{"compound": "cubic Rb₃W", "space_group": "Fm3̄m, #225", "method": "PBE", "atomic volume [Å3/atom]": 45.3}
{"compound": "cubic NbIr₃", "space_group": "Pm3̄m, #221", "method": "r²SCAN", "θ_D from the mean sound velocity [K]": 459.4}